Calculated properties

Formula  Symmetry  Functional  Net moment [μB/atom]
GaCoCr₄Si₂  I4/mcm, tetragonal  DFT-r2SCAN  0.0
FeMnP  P6₃mc, hexagonal  DFT-r2SCAN  0.0
FeTiF6  R-3  r2SCAN+rVV10  0.5
SnMgK₂S₄  I4̄, tetragonal  DFT-r2SCAN  0.0
BiTlK₂  P6₃mc, hexagonal  DFT-PBE  0.0
potassium hexafluorotantalate  R3̄, rhombohedral  r2SCAN0  0.0
Li2PbO2  Pm  DFT-r2SCAN  0.0
Hf2IrGe  Pmn21  DFT-r2SCAN  0.0
Li2CuO3  P3112  DFT-r2SCAN  0.2
IrNaS₂  P3̄m1, trigonal  DFT-r2SCAN  0.0
RhCa₂LiN₂  Pmmm, orthorhombic  DFT-r2SCAN  0.0
TiBe₂La₂O₇  C2/c, monoclinic  DFT-r2SCAN  0.0